Simulation summary

amorphous In-Ga-Zn oxide (In:Ga:Zn = 2:1:3), O atom (neighbours Zn at 1.95 Å (which has 3 O), Zn at 1.96 Å (4 O), In at 2.18 Å (4 O); 2.54 Å from the defect) at an O vacancy (charge +1; the missing O was bonded to 1 In and 2 Zn; nearest metals Zn at 1.5 Å, In at 2.0 Å, Zn at 2.6 Å, Zn at 3.3 Å and Zn at 3.4 Å) | r²SCAN (remark: a learned potential made the glass; it may ionize in a larger cell; this form is never the stable one in HSE06) | s contribution to the local spin moment in the PAW sphere 0.013 electrons | p spin population ρp inside the atom's PAW sphere 0.104 electrons